First-principles data

We ran r²SCAN on Pt2NiCo5 (P4/mmm, no. 123) and found that its volume is 12.1 Å³ per atom.